Calculated properties

CoS [P63/mmc] (under 7.5 GPa pressure) was studied in TPSS, where its density of states within about 0.2 eV of the Fermi level equals 0.688 states/eV per atom and its mean Fermi velocity equals 3.361 10⁵ m/s.

Within r2SCAN, Ti5CN4 [I4/m] ((001) plane strained biaxially by +1.6%) is found to have a density of states within about 0.2 eV of the Fermi level of 0.391 states/eV per atom, an energy relative to the unstrained cell of 8.503 meV/atom and a mean in-plane stress, positive in tension of 9.045 GPa.

In2MgPb [P63/mmc] (in the Na2MgPb lattice) was studied in PBEsol (remark: doubtful: the k-mesh, or the interpolation on it, may be too coarse), where its density of states within about 0.2 eV of the Fermi level equals 0.392 states/eV per atom.

Within PBE, AgCdN [P63/mmc] (on the lattice of AgZnN) is found to have a density of states within about 0.2 eV of the Fermi level of 0.266 states/eV per atom.

Fe2Co3Ni3 [P-4m2] was studied in PBEsol, where its density of states within about 0.2 eV of the Fermi level equals 0.791 states/eV per atom, its spin polarisation near the Fermi level equals -57.40 % and its largest spin moment on one atom equals 2.772 μB.

Within PBE, CsCl-type CoSi [Pm-3m] (at 1.5 GPa) is found to have a density of states within about 0.2 eV of the Fermi level of 0.816 states/eV per atom, a mean Fermi velocity of 2.621 10⁵ m/s, a spin polarisation near the Fermi level of -58.36 % and a largest spin moment on one atom of 0.627 μB.

Within LDA, Sc2PCl [Fmmm] (at 9 GPa) is found to have a density of states within about 0.2 eV of the Fermi level of 0.543 states/eV per atom.

Within LDA, Zn4SSe3 [P4/mmm] is found to have a density of states within about 0.2 eV of the Fermi level of 0.313 states/eV per atom.

Cu2NCl [C2] (on the lattice of Cu2NBr) was studied in PBE+D3 (remark: doubtful), where its density of states within about 0.2 eV of the Fermi level equals 0.245 states/eV per atom.

Within PW91, Co3Cu4Al [P3m1] is found to have a density of states within about 0.2 eV of the Fermi level of 0.586 states/eV per atom, a spin polarisation near the Fermi level of -43.70 % and a largest spin moment on one atom of 1.657 μB.

VTaC2 [R-3m] (uniaxial strain ∥ [0001]: +2.25%) was studied in PBEsol, where its density of states within about 0.2 eV of the Fermi level equals 0.406 states/eV per atom, its mean Fermi velocity equals 4.937 10⁵ m/s, its energy relative to the unstrained cell equals 7.148 meV/atom and its uniaxial stress, positive in tension equals 10.73 GPa.

NbMoCSi [Pmm2] was studied in PBE, where its density of states within about 0.2 eV of the Fermi level equals 0.483 states/eV per atom and its mean Fermi velocity equals 3.963 10⁵ m/s.